Calculated properties

## Ta2W4Nb [R-3m]
DFT (PBEsol) results
remark: doubtful: the average over energy may be far from the value at the Fermi level itself, and can even change the other way
density of states within about 0.2 eV of the Fermi level: 0.552 states/eV per atom

## NbIrSn [F-43m]
DFT-LDA results
remark: doubtful
hole mass (harmonic mean over directions): 0.375 m_e

## L12 ZrPt3, under biaxial strain of +0.75% in the (001) plane
EAM (force field) results
remark: without LO-TO splitting
top optical phonon: 180 cm⁻¹

## HfMoGe4 [C2/m]
WC results
density of states within about 0.2 eV of the Fermi level: 0.316 states/eV per atom

## ordered Sn0.25Si0.75 [P-4m2], under 0.5 GPa pressure
r2SCAN meta-GGA results
volume: 23 Å³ per atom

## La2RhAu [R3m]
PET-MAD-S 1.6 (machine-learned potential) results
energy of formation: -0.8 eV per atom

## Ru2CoAl3 [P4/mmm]
AM05 results
volume: 13 Å³ per atom

## Ta2V3Ni [R-3m]
HSE03+SOC results
theoretical band gap: 0.0 eV

## BaSr2O3 [Immm]
r2SCAN meta-GGA results
volume: 19 Å³ per atom

## V2Cu3 [I4/mmm], constrained to the V2Co3 lattice
r2SCAN meta-GGA results
remark: without LO-TO splitting
top optical phonon: 316 cm⁻¹

## Hf3Pt2SSe9 [P3m1], on the lattice of Hf3Zr2SSe9
r²SCAN+rVV10 results
mean distance to the nearest neighbour: 2.599 Å
mean distance from the Pt site to its 6 nearest neighbours: 2.524 Å

## 2H-WSe2 [P63/mmc], -3% uniaxial strain along [11-20]
r²SCAN+D3(BJ) results
theoretical band gap: 1.1 eV
measured: unstrained WSe2 (layer-type, P63/mmc): band gap = 1.2 eV

## trinickel silicide [Pm-3m], strained +6.75% in shear between [110] and [001]
GFN1-xTB (tight binding) results
remark: without LO-TO splitting
top optical phonon: 173 cm⁻¹

## Ti2Pt2GeSi [P-4m2], under biaxial strain of +2.4% in the (001) plane
r2SCAN meta-GGA results
theoretical band gap: 0.9 eV

## VW2N3 [Cm]
DFT (PBEsol) results
resistivity at 300 K: 15 μΩ cm

## body-centered cubic vanadium
DFT-LDA results
density of states within about 0.4 eV of the Fermi level: 1.595 states/eV per atom
Drude plasma energy (mean over directions): 8.768 eV
resistivity times mean free path, ρλ (mean over directions): 3.233 10⁻¹⁶ Ω m²
measured: plasma energy = 5.2 eV